First-principles data

formula, symmetry, system, method, calculated band gap [eV]
TiVFe2, P4/mmm, -, PBEsol, 0.00
LuCl3, P63/m, lattice parameters set to LaCl3 values, HSE03, 5.52